Calculated properties

[r2SCAN+D3(BJ)] HfSn4SSe9 (Cm): calculated band gap = 0.53 eV
[DFT-HSE06] ZnHg₂MgS₄ (#156): energy of formation = -0.74 eV per atom
[DFT-HSE06] perovskite OsNaO₃(100) surface, 5.4 Å film: density of states within about 0.4 eV of the Fermi level = 0.361 states/eV per atom
[DFT-r2SCAN] β-PbO₂, Cu_Pb, 1 in 8: substitution energy = 3.53 eV
[AM05] Ti₂HfC₃ (#139), neutral Va_C (next to 4 Hf and 2 Ti), 30-atom cell, from the pure elements (remark: doubtful: it includes the strain energy of another functional's geometry): defect formation energy = 0.89 eV
[DFT-HSE06] LaSeO3F (P21/m), (010) surface, 7.4 Å film (remark: doubtful: the cells may differ in a second way, such as a distortion that only some of them made, so their differences needn't come from the stated change): calculated band gap = 5.86 eV
[DFT-r2SCAN] TlSr₂SbO₆ (#148), Pb_Tl, 1 in 4: lattice constant a = 5.910 Å, lattice constant c = 14.06 Å, mean distance from the doped site to its 6 nearest neighbours = 2.239 Å, change in volume per atom = 0.974 %
[EV93] TaDyO₄ (#13) (remark: not the ground state): largest spin moment on one atom = 4.835 μB
[optPBE-vdW] La2PtZn3Ga4 (P-4m2): density of states within about 0.4 eV of the Fermi level = 0.470 states/eV per atom
[mBEEF] Sc₂SbTe (#166), Zr_Sc, 1 in 14: density of states within about 0.4 eV of the Fermi level = 0.529 states/eV per atom
[DFT-r2SCAN] YbAuSb, (10-10) film, about 8 Å thick (remark: 4f levels left out): electron affinity = 4.41 eV
[DFT-PBEsol] Cs₂N₃Br(100) surface (#127), 6.3 Å film: surface energy = 0.15 J/m²
[HSE12s] Pt2SnBi (P-6m2), (11-20) surface, 4.2 Å film (remark: doubtful): work function = 4.20 eV
[OFR2] Y₂Mg (#123): density of states within about 0.2 eV of the Fermi level = 1.377 states/eV per atom
[r2SCAN+rVV10] Al₃Ag(010) surface (#59), 8.0 Å film (remark: doubtful: it includes the strain energy of another functional's geometry): surface energy = 1.28 J/m²
[DFT-HSE06] Sr₂GeO₄ (#70): volume = 16.1 Å³ per atom